r²SCAN predicts that hafnium platinum boride (HfPt2B) (#180) has a mass density of 15.88 g/cm³, a cohesive energy per atom of 6.78 eV atom⁻¹ and a Fermi-level density of states of 0.47 per eV per atom.

When CdP2 (α, Pna21) is measured, the density is 4.19 g/cm³ (single crystal, directly measured density). PBE gives cadmium phosphide (CdP2) (#98) a mass density of 4.21 g/cm³ and a cohesive energy per atom of 2.70 eV atom⁻¹.

r²SCAN gives BaIrP (P213) a mass density of 8.72 g/cm³, an energy relative to competing phases of 19 meV per atom, a cohesive energy per atom of 5.26 eV atom⁻¹ and a Fermi-level density of states of 0.28 per eV per atom.

Experiment gives CaSnO3 (perovskite type, Pnma) a density of 5.572 g/cm³ (X-ray cell volume). PBE gives calcium tin oxide (CaSnO3) (#148) a mass density of 4.97 g/cm³, an energy relative to competing phases of -8 meV per atom and a cohesive energy per atom of 5.13 eV atom⁻¹.

r²SCAN+rVV10 predicts that copper cadmium gallium telluride (CuCd2GaTe4) (#121) has a mass density of 5.89 g/cm³, an energy relative to competing phases of 24 meV per atom and a cohesive energy per atom of 2.87 eV atom⁻¹.

r²SCAN gives ZnFe4N5 (I-4) a mass density of 5.47 g/cm³, an energy relative to competing phases of 43 meV per atom, a cohesive energy per atom of 4.49 eV atom⁻¹ and a Fermi-level density of states of 0.34 per eV per atom.

r²SCAN+U gives cesium chromium fluoride (CsCr2F6) (#74) a mass density of 4.03 g/cm³ and an energy relative to competing phases of -2 meV per atom.

r²SCAN predicts that Y6NiC3 (P-3m1) has a mass density of 4.76 g/cm³, an energy relative to competing phases of 85 meV per atom, a cohesive energy per atom of 5.56 eV atom⁻¹ and a Fermi-level density of states of 0.46 per eV per atom.

r²SCAN gives rubidium magnesium palladium fluoride (Rb3MgPd2F9) (#123) a mass density of 4.86 g/cm³, an energy relative to competing phases of 13 meV per atom and a cohesive energy per atom of 3.93 eV atom⁻¹.

r²SCAN gives Fe2CuNaSe3S (#1) a mass density of 4.05 g/cm³, an energy relative to competing phases of 22 meV per atom and a cohesive energy per atom of 3.70 eV atom⁻¹.

r²SCAN gives Os2TiGa (Fm-3m) a mass density of 14.59 g/cm³, an energy relative to competing phases of 58 meV per atom, a cohesive energy per atom of 6.38 eV atom⁻¹ and a Fermi-level density of states of 0.48 per eV per atom.

r²SCAN predicts that thorium platinum germanide (ThPt2Ge2) (#129) has a mass density of 13.38 g/cm³, a cohesive energy per atom of 6.00 eV atom⁻¹ and a Fermi-level density of states of 0.34 per eV per atom.

PBE gives lithium aluminum chromium sulfide (Li2AlCrS4) (#13) a mass density of 2.88 g/cm³, an energy relative to competing phases of 29 meV per atom and a cohesive energy per atom of 4.01 eV atom⁻¹.

Experimentally, MgF2 (P42/mnm) has a cohesive energy of 363.7 kcal/mol (298 K). Experimentally, MgF2 (sellaite, rutile type, P42/mnm) has a density of 3.177 g/cm³ (291 K, X-ray diffraction). r²SCAN gives magnesium fluoride (MgF2) (#87) a mass density of 2.57 g/cm³ and a cohesive energy per atom of 4.93 eV atom⁻¹.

PBE predicts that TaRuGe (P-62m) has a mass density of 12.61 g/cm³, a cohesive energy per atom of 6.55 eV atom⁻¹ and a Fermi-level density of states of 0.74 per eV per atom.

In the lab, Hg3Te2Br2 (I213) shows a density of 7.59 g/cm³ (cubic, calculated from X-ray cell). r²SCAN+rVV10 predicts that Hg3Te2Br2 (#199) has a mass density of 7.69 g/cm³ and a cohesive energy per atom of 1.87 eV atom⁻¹.

r²SCAN+U gives strontium calcium manganese oxide (Sr3CaMn2O8) (#99) a mass density of 5.13 g/cm³ and an energy relative to competing phases of 9 meV per atom.

r²SCAN predicts that Na2B3F11 (#1) has a mass density of 2.31 g/cm³, an energy relative to competing phases of 19 meV per atom and a cohesive energy per atom of 5.01 eV atom⁻¹.

r²SCAN predicts that potassium aluminum silicide (KAlSi) (#164) has a mass density of 1.65 g/cm³, an energy relative to competing phases of 108 meV per atom, a cohesive energy per atom of 3.08 eV atom⁻¹ and a Fermi-level density of states of 0.31 per eV per atom.

In experiments on MnF3 (triclinic, distorted rhombohedral, P-1), the density is 3.66 g/cm³ (powder, X-ray diffraction). r²SCAN+U gives MnF3 (C2/m) a mass density of 3.47 g/cm³ and an energy relative to competing phases of 7 meV per atom.

When Al3Ta (I4/mmm) is measured, the density is 6.74 g/cm³ (tetragonal, theoretical density) and the cohesive energy is 4.79 eV per atom (DO22, derived from heat of formation). r²SCAN gives D022 Al3Ta a mass density of 6.95 g/cm³, a cohesive energy per atom of 5.05 eV atom⁻¹ and a Fermi-level density of states of 0.16 per eV per atom.

r²SCAN+U predicts that manganese technetium oxide (MnTcO3) (#155) has a mass density of 5.93 g/cm³ and an energy relative to competing phases of 28 meV per atom.

As measured, Na2O (Fm-3m) has a density of 2.395 g/cm³ and a cohesive energy of 3.04 eV per atom (298 K). r²SCAN predicts that sodium oxide (Na2O) (#62) has a mass density of 2.66 g/cm³, an energy relative to competing phases of 57 meV per atom and a cohesive energy per atom of 2.96 eV atom⁻¹.

r²SCAN+rVV10 predicts that calcium vanadium oxide (CaV2O6) (#12) has a mass density of 3.26 g/cm³ and a cohesive energy per atom of 6.08 eV atom⁻¹.

r²SCAN gives Rb(ClO4)Ne (P63mc) a mass density of 2.74 g/cm³, an energy relative to competing phases of 39 meV per atom and a cohesive energy per atom of 2.53 eV atom⁻¹.

When Pt (Fm-3m) is measured, the density is 21450 kg/m³ (cubic, 293 K) and the cohesive energy is 5.852 eV per atom (0 K). r²SCAN gives Pt (Fm-3m) a mass density of 21.19 g/cm³, an energy relative to competing phases of 2 meV per atom and a cohesive energy per atom of 5.68 eV atom⁻¹.

r²SCAN predicts that the K-Mn-Pt compound K2MnPt2 (#72) has a mass density of 5.89 g/cm³ and a cohesive energy per atom of 3.29 eV atom⁻¹.

Measurements on ZnNa2SiO4 (Pc) find a density of 3.4 g/cm³ (single crystal). PBE gives ZnNa2SiO4 (#7) a mass density of 3.25 g/cm³, an energy relative to competing phases of -20 meV per atom and a cohesive energy per atom of 4.67 eV atom⁻¹.

r²SCAN+rVV10 predicts that thallium gallium fluoride (Tl3GaF6) (#12) has a mass density of 7.71 g/cm³, an energy relative to competing phases of -26 meV per atom and a cohesive energy per atom of 3.92 eV atom⁻¹.

r²SCAN predicts that europium palladium arsenide (EuPdAs) (#194) has a mass density of 8.33 g/cm³, an energy relative to competing phases of -71 meV per atom, a cohesive energy per atom of 4.21 eV atom⁻¹ and a Fermi-level density of states of 1.29 per eV per atom.

r²SCAN gives GdMg5Ag4 (C2/m) a mass density of 5.85 g/cm³, an energy relative to competing phases of 47 meV per atom, a cohesive energy per atom of 2.57 eV atom⁻¹ and a Fermi-level density of states of 0.44 per eV per atom.

r²SCAN predicts that sodium niobium oxide (Na2Nb3O6) (#189) has a mass density of 5.17 g/cm³, a cohesive energy per atom of 6.01 eV atom⁻¹ and a Fermi-level density of states of 0.26 per eV per atom.